Simulation summary

Task: estimate the rev-vdW-DF2 result for CHCHCHCHCH/Mo(110) (remark: this method missed its lab check).
Answer: energy of formation from CH4(g) and H2(g) 2.97 eV